DFT results

Task: estimate the r²SCAN+rVV10 result for the reaction O-H* + O-Mg(C5H5)* → (O)2Mg* + CpH (later ligand exchange; following O-H* + MgCp2 → O-Mg(C5H5)* + CpH; the grafted Mg is bonded to one O and one OH of the surface) on α-cristobalite SiO$_{2}$(101) at a hydroxyl coverage of 4.9 nm⁻² (one OH per silanol Si) (1.63 nm² cell) (remark: may be largely strain).
Answer: final-state Mg–O bond length (new bond) 1.90 Å